Calculated properties

the reaction MoOCl4* → MoCl4* + O* on Si-terminated tetragonal MoSi2(112) precovered with 12.1 O per nm², 1.24 nm² cell; harmonic transition-state theory on r2SCAN+rVV10//rev-vdW-DF2 (remark: the same calculation in rev-vdW-DF2 missed its lab check on clean surfaces' barriers; the surface itself rearranges; an adsorbed state may be short-lived; it may split as it lands; the layer has a lower arrangement that the search missed; the barrier may be too high, as the path starts above the reactants' lowest state; may include a further rebuilding of the surface; may be too fast, as any rise to the separated fragments isn't counted); log10 of the forward rate constant in s⁻¹ at 200 °C -12.8; log10 of the forward rate constant in s⁻¹ at 300 °C -8.1; log10 of the forward rate constant in s⁻¹ at 400 °C -4.8
NH3* + F* → NH2* + HF* on Si-terminated C54-TiSi2(111); harmonic transition-state theory on r2SCAN+rVV10//rev-vdW-DF2 (remark: the same calculation in rev-vdW-DF2 missed its lab check on barriers); common logarithm of the rate constant of the forward reaction in s⁻¹ per site, at 200 °C and unit coverages 1.9; common logarithm of the rate constant of the forward reaction in s⁻¹ per site, at 300 °C and unit coverages 3.7; common logarithm of the rate constant of the forward reaction in s⁻¹ per site, at 400 °C and unit coverages 5.0; log10 kb (s⁻¹ per site, unit coverages) at 300 °C 9.8
CH3CCH2N(CH3)CH3* → N(CH3)2* + CH3CCH2* on Ni/Si-terminated NiSi(111); harmonic transition-state theory on rev-vdW-DF2 (remark: this method missed its lab check on barriers); log10 of the forward rate constant in s⁻¹ at 200 °C 4.4; log10 of the forward rate constant in s⁻¹ at 300 °C 6.2; log10 of the forward rate constant in s⁻¹ at 400 °C 7.4; log10 kb (s⁻¹ per site, unit coverages) at 300 °C -5.1
IrSi(011) surface reaction cyclo[C(CH2CH3)CH2CH2CH2CH]* → cyclo[C(CH2CH3)CH2CH2CHCH]* + H* (silicon termination, unit cell with b < a < c); harmonic transition-state theory on optB88-vdW//rev-vdW-DF2 (remark: the same calculation in rev-vdW-DF2 missed its lab check on barriers); log10 of the forward rate constant in s⁻¹ at 200 °C 6.2; log10 of the forward rate constant in s⁻¹ at 300 °C 7.5; log10 of the forward rate constant in s⁻¹ at 400 °C 8.4; log10 kb (s⁻¹ per site, unit coverages) at 300 °C 6.0; log10 of the reaction probability per gas-surface collision at 300 °C -0.3
reaction Ru(C2H5)Cp(CO)2* → Ru(C2H5)Cp(CO)* + CO* on Ru(0001) precovered with 3.8 NH per nm², in-plane cell area 1.59 nm²; harmonic transition-state theory on r2SCAN+rVV10//rev-vdW-DF2 (remark: the same calculation in rev-vdW-DF2 missed its lab check on clean surfaces' barriers; may be too fast, as any rise to the separated fragments isn't counted); log10 of the forward rate constant in s⁻¹ at 200 °C 9.5; log10 of the forward rate constant in s⁻¹ at 300 °C 10.2; log10 of the forward rate constant in s⁻¹ at 400 °C 10.6; log10 of the reactive uptake coefficient at 300 °C, excluding site blocking by the layer 0.0
dissociation of adsorbed N2 into 2 adsorbed N atoms on Ir(111); harmonic transition-state theory on RPBE//rev-vdW-DF2; log10 of the forward rate constant in s⁻¹ at 200 °C -16.6; log10 of the forward rate constant in s⁻¹ at 300 °C -11.6; log10 of the forward rate constant in s⁻¹ at 400 °C -8.1; log10 kb (s⁻¹ per site, unit coverages) at 300 °C -7.3; log10 of the reaction probability per gas-surface collision at 300 °C -26.1
elementary step SiF3CH3* + * → SiF2CH3* + F* on W(110); harmonic transition-state theory on r2SCAN+rVV10//rev-vdW-DF2 (remark: the same calculation in rev-vdW-DF2 missed its lab check on barriers; DFT didn't follow the whole path); log10 of the forward rate constant in s⁻¹ at 200 °C 9.5; log10 of the forward rate constant in s⁻¹ at 300 °C 9.9; log10 of the forward rate constant in s⁻¹ at 400 °C 10.1; log10 kb (s⁻¹ per site, unit coverages) at 300 °C 3.9; log10 of the reaction probability per gas-surface collision at 300 °C -2.0
reaction SiI* + H* → HI* + Si* on Si-terminated tetragonal WSi2(112); harmonic transition-state theory on rev-vdW-DF2 (remark: this method missed its lab check on barriers; only an estimate, as no saddle converged); common logarithm of the rate constant of the forward reaction in s⁻¹ per site, at 200 °C and unit coverages -0.2; common logarithm of the rate constant of the forward reaction in s⁻¹ per site, at 300 °C and unit coverages 2.4; common logarithm of the rate constant of the forward reaction in s⁻¹ per site, at 400 °C and unit coverages 4.2; log10 kb (s⁻¹ per site, unit coverages) at 300 °C 12.5
H2O(ads) → OH(ads) + H(ads) on IrAl(110) with mixed Al/Ir termination; harmonic transition-state theory on rev-vdW-DF2 (remark: this method missed its lab check on barriers); log10 of the forward rate constant in s⁻¹ at 200 °C 8.7; log10 of the forward rate constant in s⁻¹ at 300 °C 9.3; log10 of the forward rate constant in s⁻¹ at 400 °C 9.8; log10 kb (s⁻¹ per site, unit coverages) at 300 °C 3.4; log10 of the reaction probability per gas-surface collision at 300 °C -1.1
the reaction SiH2* → SiH* + H* on Si-terminated NiSi2(111); harmonic transition-state theory on r2SCAN+rVV10//rev-vdW-DF2 (remark: the same calculation in rev-vdW-DF2 missed its lab check on barriers); log10 of the forward rate constant in s⁻¹ at 200 °C 9.1; log10 of the forward rate constant in s⁻¹ at 300 °C 9.8; log10 of the forward rate constant in s⁻¹ at 400 °C 10.3; log10 kb (s⁻¹ per site, unit coverages) at 300 °C 8.4
reaction Ti(N(CH3)2)2(NH3)Cl* → Ti(N(CH3)2)2(NH2)Cl* + H* on N/Ti-terminated TiN(100); harmonic transition-state theory on RPBE//rev-vdW-DF2; log10 of the forward rate constant in s⁻¹ at 200 °C 2.6; log10 of the forward rate constant in s⁻¹ at 300 °C 4.1; log10 of the forward rate constant in s⁻¹ at 400 °C 5.2; log10 kb (s⁻¹ per site, unit coverages) at 300 °C 1.1
(CH3)3CNH2* decomposition to CH3C(CH2)(CH3)NH2* + H* over Mo/N-terminated β-Mo2N(001); harmonic transition-state theory on RPBE//rev-vdW-DF2; log10 of the forward rate constant in s⁻¹ at 200 °C 4.0; log10 of the forward rate constant in s⁻¹ at 300 °C 5.5; log10 of the forward rate constant in s⁻¹ at 400 °C 6.5; log10 kb (s⁻¹ per site, unit coverages) at 300 °C 5.6; log10 of the reaction probability per gas-surface collision at 300 °C -8.4
COOH* → CO* + OH* on Co/Si-terminated CoSi(100); harmonic transition-state theory on optB88-vdW//rev-vdW-DF2 (remark: the same calculation in rev-vdW-DF2 missed its lab check on barriers; the saddle is mainly another motion than the bond's breaking); log10 of the forward rate constant in s⁻¹ at 200 °C 7.5; log10 of the forward rate constant in s⁻¹ at 300 °C 8.6; log10 of the forward rate constant in s⁻¹ at 400 °C 9.3; log10 kb (s⁻¹ per site, unit coverages) at 300 °C -3.5
reaction Ti(cyclo[CCHCHCHCH])Cl3* → TiCl3* + cyclo[CCHCHCHCH]* on Si-terminated TiSi(210) (axes b < c < a); harmonic transition-state theory on RPBE//rev-vdW-DF2 (remark: a bond is so stretched that an adsorbate may be little more than its pieces); log10 of the forward rate constant in s⁻¹ at 200 °C 12.7; log10 of the forward rate constant in s⁻¹ at 300 °C 12.8; log10 of the forward rate constant in s⁻¹ at 400 °C 12.8
reaction Ti(N(CH3)2)2(CH3)Cl* → Ti(N(CH3)2)2Cl* + CH3* on Al-terminated γ-TiAl(110); harmonic transition-state theory on optB88-vdW//rev-vdW-DF2 (remark: the same calculation in rev-vdW-DF2 missed its lab check on barriers); log10 of the forward rate constant in s⁻¹ at 200 °C 7.9; log10 of the forward rate constant in s⁻¹ at 300 °C 8.9; log10 of the forward rate constant in s⁻¹ at 400 °C 9.6; log10 kb (s⁻¹ per site, unit coverages) at 300 °C 5.5
elementary step CH3NC(CH3)N* + * → CH3C(N)NCH2* + H* on Cu(111); harmonic transition-state theory on rev-vdW-DF2 (remark: this method missed its lab check on barriers); log10 of the forward rate constant in s⁻¹ at 200 °C 0.9; log10 of the forward rate constant in s⁻¹ at 300 °C 2.9; log10 of the forward rate constant in s⁻¹ at 400 °C 4.3; log10 kb (s⁻¹ per site, unit coverages) at 300 °C 8.8
C2H6(ads) → C2H5(ads) + H(ads) on Ti5Si3(0001) with mixed Si/Ti termination; harmonic transition-state theory on r2SCAN+rVV10//rev-vdW-DF2 (remark: the same calculation in rev-vdW-DF2 missed its lab check on barriers; run without spin, with rev-vdW-DF2's change with spin added; the program warned about an electronic state); log10 of the forward rate constant in s⁻¹ at 200 °C 9.6; log10 of the forward rate constant in s⁻¹ at 300 °C 10.0; log10 of the forward rate constant in s⁻¹ at 400 °C 10.2; log10 kb (s⁻¹ per site, unit coverages) at 300 °C -7.1; log10 of the reaction probability per gas-surface collision at 300 °C -1.6
Rh–CH3NC(CH3)NCH2 bond cleavage in Rh(CH3NC(CH3)NCH2)(CO)2*, yielding Rh(CO)2* and CH3NC(CH3)NCH2*, on Rh(111); harmonic transition-state theory on r2SCAN+rVV10//rev-vdW-DF2 (remark: the same calculation in rev-vdW-DF2 missed its lab check on barriers; a bond is so stretched that an adsorbate may be little more than its pieces; a ligand is bound by another atom than usual; the slab's lower magnetic state isn't used); log10 of the forward rate constant in s⁻¹ at 200 °C 8.8; log10 of the forward rate constant in s⁻¹ at 300 °C 9.9; log10 of the forward rate constant in s⁻¹ at 400 °C 10.6
CH3CH(CH3)NCHCH3(ads) → CH3CH(CH3)NCCH3(ads) + H(ads) on NiAl(110) with mixed Al/Ni termination; harmonic transition-state theory on optB88-vdW//rev-vdW-DF2 (remark: the same calculation in rev-vdW-DF2 missed its lab check on barriers); log10 of the forward rate constant in s⁻¹ at 200 °C 5.5; log10 of the forward rate constant in s⁻¹ at 300 °C 6.6; log10 of the forward rate constant in s⁻¹ at 400 °C 7.3; log10 kb (s⁻¹ per site, unit coverages) at 300 °C 5.1; log10 of the reaction probability per gas-surface collision at 300 °C -1.8
surface reaction SiH2CH2CHCH2* → SiHCH2CHCH2* + H* on the Ni-terminated δ-Ni2Si(100) surface (axes b < a < c); harmonic transition-state theory on RPBE//rev-vdW-DF2; log10 of the forward rate constant in s⁻¹ at 200 °C 9.5; log10 of the forward rate constant in s⁻¹ at 300 °C 10.2; log10 of the forward rate constant in s⁻¹ at 400 °C 10.7; log10 kb (s⁻¹ per site, unit coverages) at 300 °C 12.8
the reaction CH3C(CH2)(CH3)N* → CH3C(CH2)CH3* + N* on Mo(110); harmonic transition-state theory on RPBE//rev-vdW-DF2; log10 of the forward rate constant in s⁻¹ at 200 °C 6.7; log10 of the forward rate constant in s⁻¹ at 300 °C 7.8; log10 of the forward rate constant in s⁻¹ at 400 °C 8.7; log10 kb (s⁻¹ per site, unit coverages) at 300 °C 3.4
elementary reaction Hf(N(CH3)2)4(ad) → Hf(N(CH3)2)3(ad) + N(CH3)2(ad) on HfN(100) (Hf/N-terminated); harmonic transition-state theory on optB88-vdW//rev-vdW-DF2 (remark: the same calculation in rev-vdW-DF2 missed its lab check on barriers; the program warned about an electronic state); log10 of the forward rate constant in s⁻¹ at 200 °C 6.8; log10 of the forward rate constant in s⁻¹ at 300 °C 7.9; log10 of the forward rate constant in s⁻¹ at 400 °C 8.7; log10 kb (s⁻¹ per site, unit coverages) at 300 °C 3.2; log10 of the reaction probability per gas-surface collision at 300 °C 0.0
the reaction AlCl2I* → AlClI* + Cl* on Al-terminated Al3Ta(110); harmonic transition-state theory on r2SCAN+rVV10//rev-vdW-DF2 (remark: the same calculation in rev-vdW-DF2 missed its lab check on barriers); log10 of the forward rate constant in s⁻¹ at 200 °C 7.2; log10 of the forward rate constant in s⁻¹ at 300 °C 8.2; log10 of the forward rate constant in s⁻¹ at 400 °C 8.9; log10 kb (s⁻¹ per site, unit coverages) at 300 °C 12.0; log10 of the reaction probability per gas-surface collision at 300 °C 0.0
the reaction cyclo[CH(SiH2)CHCHCHCH]* → (Cp)* + SiH2* on Si-terminated NbSi2(10-12); harmonic transition-state theory on optB88-vdW//rev-vdW-DF2 (remark: the same calculation in rev-vdW-DF2 missed its lab check on barriers); log10 of the forward rate constant in s⁻¹ at 200 °C 4.7; log10 of the forward rate constant in s⁻¹ at 300 °C 6.4; log10 of the forward rate constant in s⁻¹ at 400 °C 7.5; log10 kb (s⁻¹ per site, unit coverages) at 300 °C 7.2